Computed values

We ran MACE-MPA-0 (machine-learned potential) on monoclinic In2RbCsAs2O (space group Cm, no. 8) and found that its bulk elastic modulus is 23 GPa.